DFT results

| Formula | Symmetry | System | Functional | Result |
|---|---|---|---|---|
| monoclinic Hg2PoTe | P2/m | - | r²SCAN+rVV10 | net magnetic moment μ 0.00 μ_B/atom |
| LiNdO2 | P21/c | - | r²SCAN+rVV10 | rigidity modulus 64 GPa; E 162 GPa |
| orthorhombic Pb3Bi2Te6 | Fddd | - | HSE | theoretical minimum vertical gap between the valence and conduction bands 0.88 eV |
| Mg4IrPd | I422 | spin-orbit: if heavy | the bands' velocities (r²SCAN, with PBEsol's spin-orbit correction) | plasma frequency ω_p (r²SCAN, with any spin-orbit correction) 5.41 eV |